## bare (100) face of TiN, reaction InMe3 → C3H8In* + H* (by C-H scission, on the surface's metal atoms; InMe3 = trimethylindium), 1.16 nm² cell
RPBE//r2SCAN+rVV10 results
remark: r2SCAN+rVV10 missed its lab check on barriers
activation barrier (from the adsorbed state): 1.96 eV
transition-state energy (relative to the separated reactants): 2.13 eV

## amorphous SiO2 slab with an areal density of 4.1 OH per nm², etch step (*O)2SiF(OH) + HF(g) + NH3(g) → (*O)SiF2(OH) + *OH + NH3(g) (HF breaking the Si-O back bond, with NH3 as the proton's relay), at a site where one Si atom starts bonded to F at 1.59, O at 1.59, O at 1.61, O at 1.63 Å, 1.45 nm² cell
rev-vdW-DF2//r2SCAN+rVV10 results
remark: r2SCAN+rVV10 missed its lab check on barriers; one patch of a glass that a learned potential made; one site of one small amorphous model; the reference surface relaxed to a lower form; the surface is metastable, as it has a lower form
activation barrier (from the adsorbed state): 0.58 eV
transition-state energy (relative to the separated reactants): -0.94 eV
reverse barrier (from an intermediate): 0.28 eV

## H-terminated Ge(111) (one H per surface Ge atom), etch step (*Ge)3GeH + HCl(g) → (*Ge)3GeCl + H2(g) (HCl replacing H), 1.25 nm² cell
HSE06-D3(BJ)//r2SCAN+rVV10 with a CCSD(T) cluster correction results
remark: r2SCAN+rVV10 missed its lab check on barriers
activation barrier (from the adsorbed state): 1.54 eV
transition-state energy (relative to the separated reactants): 1.41 eV
reverse barrier (from the adsorbed products): 2.11 eV
overall barrier (largest rise from any state to a later one, desorption included): 1.54 eV

## otherwise H-passivated 4H-SiC(000-1) surface with bilayer-high steps, reaction SiH4(g) → SiH3* + H* (dissociative adsorption; SiH3 goes to the C atom and H to the Si atom) at an atom of a step's edge and a top atom bonded to it (bare Si and bare C), 2.62 nm² cell
HSE06-D3(BJ)//r2SCAN+rVV10 results
remark: r2SCAN+rVV10 missed its lab check on barriers
activation barrier (from the adsorbed state): 0.12 eV
transition-state energy (relative to the separated reactants): -0.36 eV
reverse barrier: 2.93 eV
overall barrier (largest rise from any state to a later one): 0.12 eV

## amorphous Ta2O5 with 4.7 OH per nm², reaction AcOH* → AcOH at a full inhibitor layer of acetic acid (bound by AcOH + OH* → C2H3O2* + H2O; 3.9 per nm²), 1.27 nm² cell
ωB97M-V//r2SCAN+rVV10 results
remark: r2SCAN+rVV10 missed its lab check on layers' densities and losses; an unconfirmed saddle; one patch of a glass that a learned potential made; the saddle may be that of another motion; the slab has a lower form
activation barrier: 1.01 eV

## (10-14) NiCl2 surface, ligand transfer Cl* + HCOOH → HCOO* + HCl, which hands HCOO to a top Ni atom (originally bonded to 5 Cl), 1.44 nm² cell
ωB97M-V//r2SCAN+rVV10 results
remark: r2SCAN+rVV10 missed its lab check on barriers; a lower path may exist
activation barrier (from the adsorbed state): 1.08 eV
transition-state energy (relative to the separated reactants): 0.11 eV
reverse barrier (from the adsorbed products): 0.05 eV
overall barrier (largest rise from any state to a later one, desorption included): 1.32 eV

## amorphous Si3N4 surface with 4.3 NH2 nm⁻² and 4.3 NH nm⁻², reaction Mo(cht)(CO)3 → Mo(cht)(CO)2* + CO (Mo(cht)(CO)3 = tricarbonyl(cycloheptatriene)molybdenum), 1.16 nm² cell
r2SCAN+rVV10 results
remark: this method missed its lab check on barriers; its edge-sharing tetrahedra may be unusually reactive; one patch of a glass that a learned potential made; the slab has a lower form
activation barrier (from the adsorbed state): 1.49 eV
transition-state energy (relative to the separated reactants): 0.57 eV

## slab of AlN(0001) with H2O on one quarter of the topmost Al atoms and OH on all the others, etch step *Al + *OH + HF(g) + H2O(g) → *Al-F + H2O(g) + H2O(g) (HF turning OH into H2O, with H2O as the proton's relay), 1.00 nm² cell
r2SCAN+rVV10 results
remark: not checked against measurements; a lower path may exist; other bonds change too; the polar slab has an unscreened field; the surface is metastable, as it has a lower form
activation barrier (from an intermediate): 0.68 eV
transition-state energy (relative to the separated reactants): -0.88 eV
reverse barrier (from the adsorbed products): 0.96 eV
overall barrier (largest rise from any state to a later one, desorption included): 1.42 eV